Computed values

crystal	case	theory	remark	A_iso(⁶⁹Ga) [MHz]	b(⁶⁹Ga) (axial hf term, A∥ = a + 2b) [MHz]
GaN	F interstitial defect adjacent to Ge on the Ga site, charge +1, spin 1/2, about C1 symmetry, nucleus: Ga with 4 N at 1.89 to 1.95 Å, 1.89 Å from the atom with the most spin	DD-PBE0 on HSE06 geometries	this charge is never the stable one; the isotropic part lacks core polarization	-101	2.16